Calculated properties

rev-vdW-DF2 on r2SCAN+rVV10 geometries run on OH-containing amorphous SiO2 (OH/Si molar ratio 1/6, cell composition Si36O75H6), reaction Si-O + HBr → Si-Br + H-O of one molecule with one Si-O bond, average of 3 typical bonds (remark: the same calculation in r2SCAN+rVV10 missed its lab check on reaction energies; the glass is a bond-switching model; at some sites the attacked bond doesn't fully break) finished: reaction energy (from the free gas and the empty glass, negative if favourable) = 1.15 eV
HSE06 on r2SCAN geometries run on non-crystalline Ga2O3, O atom (bonded to 3 Ga; 3.71 Å from the defect) at an O vacancy holding one H (charge +1; as H on metal; the missing O was bonded to 3 Ga; nearest metals Ga at 1.8 Å, Ga at 2.1 Å, Ga at 2.4 Å, Ga at 3.2 Å and Ga at 3.5 Å) (remark: such values missed their lab check; a learned potential made the glass) finished: quadrupole coupling C_Q of ¹⁷O = 5.38 MHz
PBE0-D3(BJ) on r2SCAN+rVV10 geometries run on amorphous SiBCN network in which 8% of the atoms are hydrogen (simulation cell Si28B24N54C8H10), reaction B-N + HBr → B-Br + H-N of one molecule with one B-N bond, cleaving one typical 1.43 Å bond, attacked B center with 2 N and 1 C ligands, leaving N linked to 2 B and 1 Si, angles to the bond at the leaving atom 107° and 120° (remark: the same calculation in r2SCAN+rVV10 missed its lab check on reaction energies; the glass is a bond-switching model; other bonds change too; this glass's gap and easiest reactions may be those of defects; the attacked bond doesn't fully break) finished: reaction energy (from the free gas and the empty glass, negative if favourable) = 0.75 eV
hybrid DFT (HSE06) run on low quartz (SiO2), C substitutional on O paired with a P substitutional on Si (CO–PSi), spin magnetic moments of 1 and 0 μB in charge states 0 and -1, respectively (remark: such energies were too low in their lab check) finished: vertical emission energy if radiative (electron capture at charge 0) = 1.52 eV, vertical photoionization energy (electron release from charge -1) = 4.00 eV, vertical emission energy if radiative (hole capture at charge -1) = 3.82 eV, vertical photoionization energy (hole release from charge 0) = 6.30 eV
r2SCAN molecular dynamics run on adsorbate-free TiN(100), one impact of a neutral 35 eV Ar atom, incidence 0° from the normal, target 0.1 Å from the outermost atom, N, straight path 0.10 Å from N at the top and 0.10 Å from Ti located 2.2 Å below the top, T_slab = 0 K, depth counted down from the host's highest atom, negative above (remark: one trajectory, not a mean) finished: gain in potential energy (at 37.2 fs) = 18.80 eV, gain in potential energy (at 63.5 fs) = 23.07 eV, gain in potential energy (at 100.1 fs) = 13.88 eV, gain in potential energy (at 113.6 fs) = 11.52 eV, gain in potential energy (at 124.9 fs) = 10.22 eV, gain in potential energy (at 146.8 fs) = 11.36 eV
ωB97M-V//ωB97X-D3(BJ) run on vapor-phase conversion of WF6 and GeH3 into WF5 and GeH3F by an abstraction mechanism finished: Eckart tunneling factor at the highest transition state (100 °C) = 1.2, Eckart tunneling factor at the highest transition state (200 °C) = 1.1, Eckart tunneling factor at the highest transition state (300 °C) = 1.1, Eckart tunneling factor at the highest transition state (400 °C) = 1
DFT (r2SCAN) run on zincblende GaAs in F-43m, no. 216, O substitutional on As paired with a Si substitutional on As (OAs–SiAs), lowest-energy structure taken separately for each charge finished: relaxation volume (charge 0) = -16.0 Å³, slope of the formation energy with tensile biaxial strain in the (001) plane (charge 0, minimum over orientations) = 77 meV/%, slope of the formation energy with tensile biaxial strain in the (001) plane (charge 0, maximum over orientations) = 95 meV/%, slope of the formation energy with tensile strain under uniaxial stress along [110] (charge 0, minimum over orientations) = 2 meV/%, slope of the formation energy with tensile strain under uniaxial stress along [110] (charge 0, maximum over orientations) = 77 meV/%
HISS run on Al substituting for Hf near the a-HfO2/a-Al2O3 interface, at a depth of 1.6 Å in amorphous HfO2 from interface 2, 7-fold coordinated by O (remark: one site in one model; shallow levels aren't counted; includes a wider rearrangement of the stack) finished: stable charge across the gap of amorphous HfO2 = -1 e
LC-ωPBE-D3(BJ)/SMD//B3LYP-D4 run on SiGe etching by aqueous HF2⁻ plus NH4⁺ (cluster Ge(SiH3)2(OH)-SiH3, Ge-Si bond broken), 3 additional explicit water molecules, 1 M preassociated etchant, direct pathway without an adduct, not the lowest pathway found (remark: this method missed its lab check; ωB97M-V's barriers for Ge and SiGe are far above those from measured etch rates) finished: Gibbs energy barrier at 25 °C (largest rise from the reactants or any minimum reached first) = 167.4 kJ/mol
hybrid DFT (HSE06) run on Si-I, substitutional Sn atom paired with Cu in an interstitial position (Sn_Si–Cu_i), charge 0, spin 1/2, about C2v symmetry, nucleus: Si with 4 Si at 2.36 Å, 4.71 Å from the atom with the most spin, mean of 2 alike (remark: probably depends on the cell's size; the isotropic part lacks core polarization) finished: isotropic ²⁹Si hyperfine coupling a = -29.0 MHz, axial ²⁹Si hyperfine coupling b (A∥ = a + 2b) = -0.37 MHz
DFT (r2SCAN) run on amorphous In-Zn oxide (In:Zn = 1:5), Zn atom (with a share of the trapped electrons; neighbours O at 1.95 and 1.95 Å; nearest metal In at 2.60 Å; 4.07 Å from the defect) at interstitial H (charge -1; as a hydroxyl; nearest metals Zn at 2.5 Å, Zn at 2.5 Å, Zn at 2.6 Å, Zn at 2.7 Å and In at 2.9 Å) (remark: a learned potential made the glass; it may ionize in a larger cell; metals trap two of the electrons, and in HSE06 such forms are almost never as stable as charge +1; includes a lasting rearrangement of the glass) finished: gain of s electrons in the atom's sphere (relative to the same atom without the defect) = 0.15
DFT (r2SCAN) run on tetragonal NbP in I4_1md, no. 109, freestanding 0.66-nm-thick (112)-oriented thin film, 6 atomic layers, unlike faces with the top one Nb-terminated, with 3.4 F atoms/nm² adsorbed in an ordered layer on the top face, in a competing spin state with moments of up to 0.42 μB that sum to 0.9 μB (remark: magnetic here, unlike the bulk, perhaps spuriously; functionals differ widely on its moments) finished: relative energy per 13-atom cell (above its spin state with moments of up to 0.4 μB that sum to 0.7 μB) = -0.001 eV
rev-vdW-DF2 run on clean Ir(111), ordered monolayer of the phosphonic acid C2H7O3P (R-PO(OH)2 → RPO3H* + ½ H2, R = ethyl), 1-molecule cell, 5.24 molecules/nm² (remark: not checked against measurements) finished: work function of the uncoated surface = 5.79 eV
r2SCAN on r2SCAN+rVV10 geometries run on glassy SnO2, one N2 molecule, at the minimum-energy site of one simulation cell, centre 1.88 Å from the closest atom of the guest-free glass, closest contact N···O = 2.39 Å (remark: not checked against measurements; a learned potential made the glass; for the intact gas, which may also react with the glass) finished: solution energy (from the free gas, negative if bound) = 2.57 eV
DFT (r2SCAN) run on amorphous Ga-Zn-O with Ga:Zn = 1:5, Zn atom (bonded to 4 O at 1.96 to 2.04 Å) (the higher in coupling of 2 such), defect-free, melt-quenched sample 5 (remark: such values missed their lab check; a learned potential made the glass) finished: quadrupole coupling C_Q of ⁶⁷Zn = 42.4 MHz, field-gradient asymmetry η = 0.08
harmonic transition-state theory on RPBE//rev-vdW-DF2 run on reaction Nb(CH3)3Cl2* + Si* → Nb(CH3)3Cl* + SiCl* on Si-terminated NbSi2(10-12) precovered with 13.7 Si per nm², in-plane cell area 1.53 nm² (remark: an adsorbed state may be short-lived; a ligand has nearly left the adsorbed molecule; the surface itself rearranges; the layer has a lower arrangement that the search missed; may be too fast, as any rise to the separated fragments isn't counted) finished: log10 of the forward rate constant in s⁻¹ (200 °C, per site at unit coverages) = 1.8, log10 of the forward rate constant in s⁻¹ (300 °C, per site at unit coverages) = 3.7, log10 of the forward rate constant in s⁻¹ (400 °C, per site at unit coverages) = 4.9
RPBE run on N diffusion along the coincidence interface of Mo(001) with TiN(001), 8:9 lattice match, 45° rotation, strains of -0.7% and -0.7% in TiN (remark: the same calculation in r2SCAN missed its lab check; an idealized interface) finished: migration barrier of the interstitial N (along [010]) = 1.07 eV, migration barrier of the interstitial N (along [-100]) = 1.07 eV
DFT (r2SCAN) run on ferroelectric orthorhombic HfO2, Mg substitutional on Hf paired with a N substitutional on O (MgHf–NO), charge +3, at a 3-fold site of O, C1 symmetry, local vibrational mode: the 3rd highest of 3 finished: share of the mode's kinetic energy (on an O 1.26 Å from the defect's N) = 0.43, share of the mode's kinetic energy (on an O 1.27 Å from the defect's N) = 0.40, share of the mode's kinetic energy (on the defect's N) = 0.16
rev-vdW-DF2//r2SCAN+rVV10 run on β-Si3N4(0001) with 6.0 OH and 6.0 NH per nm², reaction O-H* + ZnEt2 → O-ZnEt* + C2H6 (first ligand exchange), 1.50 nm² cell (remark: r2SCAN+rVV10 missed its lab check on barriers) finished: activation barrier (from the adsorbed state) = 0.71 eV, transition-state energy (relative to the separated reactants) = 0.26 eV, reverse barrier (from the adsorbed products) = 1.73 eV, overall barrier (largest rise from any state to a later one, desorption included) = 0.71 eV
hybrid DFT (HSE06) run on 3C-SiC in F-43m, vacancy of C, net spin 1 μB at charge +1 and 0 μB at charge 0 finished: mass-weighted displacement ΔQ between the charge states (+1/0) = 1.90 amu^½ Å, largest displacement of an atom between the charge states (+1/0) = 0.16 Å
ωB97M-V/C-PCM//B3LYP-D4 run on B(OH)2-OSi(OH)3 + H3O⁺ acid hydrolysis reaction in water (B-O cleavage, borosilicate glass cluster model), 1 M etchant, 6 more waters treated explicitly, associative channel (remark: this method missed its lab check; the change with temperature is unreliable; probably too high, as the hydronium must stay beside the bond) finished: log10 of the Eyring rate per bond in s⁻¹ (80 °C, 1 mol/L of etchant) = 2.1, log10 of the Eyring rate per bond in s⁻¹ (160 °C, 1 mol/L of etchant) = 2.1
RPBE//rev-vdW-DF2 run on reaction Rh(C2H4)2(Cp)* → Rh(cyclo[CCHCHCHCH])(C2H4)2* + H* on Rh(100) (remark: the barrier may be far too high, as the path may not begin at the reactant's lowest pose) finished: energy of the transition state relative to the gas-phase reactant = -0.11 eV
r2SCAN+rVV10 run on Si0.5Ge0.5(100)-(2×1) surface, each dimer atom capped by one Cl, etch step (*Si)SiCl3 + Cl(g) → *Si• + SiCl4(g) (Cl• breaking the last Si-Si back bond; once the site has reacted with 2 Cl2), Si site with initial bonds d(Si–Cl) = 2.05, 2.06 and 2.06 Å, d(Si–Si) = 2.46 Å, A_cell = 1.22 nm² (remark: includes the strain of a crowded layer; one random arrangement of the alloy; without the halogen atom's spin-orbit coupling) finished: zero-point correction to the transition-state energy (relative to the separated reactants) = 0.00 eV, zero-point correction to the adsorption energy before reaction = 0.01 eV, zero-point correction to the reaction energy (from the separated reactants to the separated products) = 0.02 eV
ωB97M-V/C-PCM//B3LYP-D4 run on wet-etch step in which H3PO4 in water breaks the Ta-O bond of the Ta2O5 cluster model TaO(OH)2-OTaO(OH)2, 1 more explicit water molecule(s), etchant 1 M, mechanism in which the metal first takes up the new group (remark: this method missed its lab check; includes the metal's uptake of water; the metal may hold too few waters; forms with a further bridge, which can be much lower, were left out) finished: Gibbs energy of the reactant complex relative to the separated reactants (25 °C) = -44.7 kJ/mol, Gibbs energy of the first intermediate relative to the separated reactants (with the bond whole and a new group other than water on the metal, 25 °C) = -101.5 kJ/mol, Gibbs energy of the second transition state relative to the separated reactants (Ta-O forms and H transfer, 25 °C) = -96.0 kJ/mol, Gibbs energy of the second intermediate relative to the separated reactants (with the bond whole and a new group other than water on the metal, 25 °C) = -125.7 kJ/mol, Gibbs energy of the third transition state relative to the separated reactants (Ta-O breaks, 25 °C) = -48.1 kJ/mol, Gibbs energy of the product complex relative to the separated reactants (25 °C) = -46.4 kJ/mol